Computed values

| Crystal | Space group | Case | Method | Remark | Result |
|---|---|---|---|---|---|
| monoclinic HfO₂ | - | N–Ti complex (Nᵢ–Ti_Hf), overall spin moment 1 μB when the defect charge is -2, 0 μB when it is -3, metastable arrangement when it is -2 | HISS | one charge is never the lowest (negative U); the same atoms are lower as another defect; such values missed their lab check | photon energy of vertical emission on electron capture at charge -2, if radiative 1.35 eV; vertical defect-to-conduction-band transition energy, initial charge -3 5.10 eV |
| ordered Hf₀.₅Zr₀.₅O₂ | Pc, monoclinic | H–C complex (Hᵢ–C_O), O site, 2 Hf + 1 Zr neighbours at a mean 2.11 Å, net moment 1 μB at charge 0 and 0 μB at charge -1, metastable form at charge -1 | r2SCAN | one charge is never the lowest (negative U); such energies were too low in their lab check | photon energy of vertical emission on electron capture at charge 0, if radiative 1.31 eV; vertical defect-to-conduction-band transition energy, initial charge -1 3.41 eV |
| 3C-SiC | F-43m | Mn on Si's site, net spin 3 μB at charge 0 and 4 μB at charge -1 | HSE06 | such energies were too low in their lab check | photon energy of vertical emission on electron capture at charge 0, if radiative 0.25 eV; vertical defect-to-conduction-band transition energy, initial charge -1 0.95 eV; classical (Franck-Condon) emission energy for radiative hole capture at charge -1 1.28 eV; E_abs for hole photoemission to the valence band from q = 0 (vertical) 1.98 eV |
| wurtzite AlN | - | substitutional P impurity at the N site, N↑ − N↓ equivalent to 0 μB at q = +4 and 1 μB at q = +3 | HSE06 | it has rearranged away from the named sites; the same atoms are lower as another defect; a lower electronic state was found; an unsure charge correction; such energies were too low in their lab check | photon energy of vertical emission on electron capture at charge +4, if radiative 2.89 eV; E_abs for hole photoemission to the valence band from q = +4 (vertical) 2.70 eV |